Computed values

Q: What does RPBE on rescaled r²SCAN geometries give for a freestanding NW (wire axis ∥ [100], D = 0.65 nm) of cobalt monosilicide [P213] (14-atom Co7Si7 repeat unit, axial transport at 300 K) (remark: not checked against measurements; partly reconstructed from the ideal cut)?
A: The ballistic Landauer conductance is 2.64 G₀, the conductance per unit cross-section in the ballistic limit is 0.590 ×10¹⁵ S/m², the ballistic conductance per unit area relative to bulk is 7.83, the σ/σ_bulk (same constant τ) is 11.0 and the majority-spin fraction of the ballistic conductance is 53 %.

Q: What does r²SCAN-D4/SMD//B3LYP-D4 give for HF attack on a Si(OH)F2-OSiH3 cluster representing SiO2 with Si–O bond rupture in aqueous medium (3 additional explicit water molecules, 1 M etchant, associative mechanism) (remark: this method missed its lab check; in ωB97M-V/SMD it lies below a neighboring minimum, so is no barrier from that side)?
A: The ΔG(separated reactants → TS2) at 25 °C (H transfer) is 19.4 kJ/mol.

Task: estimate the CCSD(T)//ωB97X-D3(BJ) result for the gas-phase dipolar dissociation e⁻ + Sr(OH) → Sr⁺ + OH⁻ + e⁻ (remark: not checked against measurements).
Answer: thermochemical threshold at 0 K 7.93 eV

Q: What does r²SCAN+rVV10 give for one He atom in glassy HfAl2O5 (at the transition state in one cell's bottleneck window, ringed by 2 aluminum, 3 hafnium and 5 oxygen atoms, centered 1.63 Å from the nearest atom of the unperturbed matrix, closest approach 1.99 Å between helium and oxygen) (remark: a learned potential made the glass)?
A: The ω_harm of the guest (highest mode, fixed host) is 850 cm-1 and the 2nd largest harmonic wavenumber of the guest species with the host immobilized is 510 cm-1.

Task: estimate the PW6B95-D3(BJ)//ωB97X-D3(BJ) result for the gas-phase reaction HN(CH3)2 + cyclo[OSiH2OSiH2OSiH2] → CH3N(CH3)SiH2OSiH2OSiH2OH (second reactant: a molecular model of a siloxane ring of three Si; surface modeled: silica) (remark: not checked against measurements).
Answer: ΔH of reaction at 298 K 19.0 kJ/mol

Task: estimate the vdW-DF2 result for MeSO3H adsorbed on TiN(111), with a full layer of O in the places of the next N (non-dissociative adsorption, θ = 1.08 nm⁻²) (remark: not checked against measurements; an idealized termination; at best metastable, as a reacted form is lower in r2SCAN+rVV10; a bond of the surface opens).
Answer: E_slab+ads − E_slab − E_ads,free -1.33 eV

Q: What does B2GP-PLYP-D3(BJ)//ωB97X-D3(BJ) give for the gas-phase dissociative ionization e⁻ + ZnH(OtBu) → ZnH⁺ + OtBu + 2 e⁻ (remark: not checked against measurements)?
A: The thermochemical threshold at 0 K is 11.77 eV.

Q: What does B3LYP-D4/C-PCM give for the intermediate in the aqueous cleavage of the Sn-O bond of Sn(CH3)(OH)2-OSn(OH)2CH3 (a cluster model of a tin-oxo resist) by Cl⁻ (3 further explicit waters, etchant at 1 mol/L, a path on which the metal first binds the new group; at this point: with the bond whole and a new group other than water on the metal)?
A: The Sn-O bond distance (bond to the leaving group) is 2.172 Å, the Sn–Cl bond distance (new bond) is 2.543 Å and the angle of the new bond relative to the bond to the leaving group is 168 degrees.

Q: What does RPBE give for pseudomorphic Ag on Pd(111) (remark: the same calculation in r2SCAN+rVV10 missed its lab check on wetting; the program warned about an electronic state; the slab's magnetism may be an artefact)?
A: The incremental formation energy per atom of layer 1 vs. unstrained bulk metal (negative values indicate wetting) is -0.24 eV, the energy per atom to add ML 2, referenced to strain-free bulk metal is 0.03 eV, the energy per atom to add ML 3, referenced to strain-free bulk metal is 0.08 eV, the difference in surface energy between the 1 ML-covered and clean substrate, film atoms referenced to the bulk metal is -0.56 J/m², the first-layer binding energy per atom with respect to isolated gas-phase atoms (positive if bound) is 2.26 eV and the energy per atom to bury the first monolayer beneath the top substrate layer is 0.11 eV.

Q: What does r²SCAN+rVV10//rev-vdW-DF2 give for AlH(CH3)Cl* dissociation into AlHCl* and CH3* on the Al/Ir-terminated IrAl(110) surface (remark: the same calculation in rev-vdW-DF2 missed its lab check)?
A: The saddle-point energy with respect to the gaseous reactant is -2.71 eV.

Task: estimate the HSE06 result for an O vacancy with added N near the interface of amorphous HfO2 on amorphous InGa3Zn2O8 (2.0 Å into the amorphous HfO2 from interface 1) (remark: one site in one model; this method missed its lab check).
Answer: isotropic part of the 14N hyperfine tensor at the atom with the largest spin, charge state +2 30.0 MHz

Task: estimate the r²SCAN result for the point defect W_i in 4H-carborundum (spin-polarized, total moment 1 μB at charge state +1 and 0 μB at charge state 0) (remark: such barriers missed their lab check, and real ones can be far lower).
Answer: classical electron capture barrier at charge +1 from the configuration coordinate diagram 0.40 eV, Marcus barrier height for electron trapping at the defect with charge +1 0.25 eV and non-radiative hole-capture barrier by Marcus theory, starting from charge state 0 0.85 eV

Task: estimate the RPBE on r²SCAN geometries result for the recoil ejection of OH from the surface of hydroxylated monoclinic HfO2(001), with 7.6 bridging OH per nm² (OH recoiling as a unit along the outward normal, bound to the surface by 2 O–Hf bonds, its O initially 0.51 Å below the uppermost atom, 1.06 nm² supercell at 0 K) (remark: not checked against measurements).
Answer: single-point removal energy of neutral OH with no geometry optimization 5.45 eV

Q: What does r²SCAN give for a Zn atom (with a share of the trapped electrons; neighbours O at 1.92 and 1.99 Å; nearest metal In at 2.63 Å; 1.77 Å from the defect) at an O vacancy holding one H (charge -1; as H on metal; the missing O was bonded to 1 In and 3 Zn; nearest metals Zn at 1.6 Å, Zn at 1.8 Å, In at 2.0 Å, Zn at 2.1 Å and Zn at 3.5 Å) in amorphous In-Ga-Zn oxide (In:Ga:Zn = 1:1:4) (remark: a learned potential made the glass; it may ionize in a larger cell; metals trap two of the electrons, and in HSE06 such forms are almost never as stable as charge +1)?
A: The s-electron gain inside the atomic sphere vs. the same atom with no defect is 0.14.

Task: estimate the HSE06 (partly with r²SCAN force constants) + T-matrix and Boltzmann transport result for Sb on Ga's site in zinc-blende GaAs [F-43m] (charge +1, 1 unpaired electron, no free-carrier scattering, 1e20 defects/cm³) (remark: the same calculation in r2SCAN missed its lab check on dopants that give free carriers; the defect's scattering is probably a little low; leaves out scattering by the defect's spin or reorientation; from a small supercell, whose images affect the defect strongly).
Answer: lattice thermal conductivity (T = 300 K, boundary mean free path Λb = 20 nm) 5.62 W m-1 K-1, lattice thermal conductivity (T = 300 K, boundary mean free path Λb = 100 nm) 10.2 W m-1 K-1 and lattice thermal conductivity (T = 300 K, boundary mean free path Λb = 1000 nm) 15.3 W m-1 K-1

Q: What does HISS give for intact Ga–O bond near the amorphous Al2O3/amorphous InGaZn4O7 interface (0.3 Å into the amorphous InGaZn4O7 from interface 1, total charge 0, reaction: Ga-O + H2 → Ga-H + H-O) (remark: one path at one site in one model; an end point may not be fully relaxed; not checked against measurements)?
A: The EIS relative to neutral site + H2(g) is 1.16 eV and the transition-state energy relative to the isolated neutral site and gas-phase H2 is 2.30 eV.